Simulation summary

At the HSE06-D3(BJ)//r2SCAN+rVV10 level, the reaction Al* + 3 F* → Al vacancy + AlF3(g) at a top Al atom (originally bonded to 3 O and 3 F) on fluorinated α-Al₂O₃ (0001) surface with an F coverage of 15.3 nm⁻² (1.37 nm² cell) (remark: not checked against measurements) shows a desorption energy (E_des) of the etch product of 4.60 eV. At the rev-vdW-DF2//r2SCAN+rVV10 level, the reaction Hf(Me2amd)* + 3 F* → Hf vacancy + HfF3(Me2amd)(g) (Me2amd = N,N'-dimethylacetamidinate) at a top Hf atom (originally bonded to already come out onto the surface, 6.3 Å from its site, and has 6 F) on surface-fluorinated monoclinic HfO₂(-111) (F coverage: 18.3 atoms/nm²) (in a rebuilt form of the surface, 1.31 nm² cell) (remark: not checked against measurements; the surface has many rebuilt forms, and lower ones may exist; the surface is metastable, as it has a lower form) shows a desorption energy (E_des) of the etch product of 2.31 eV.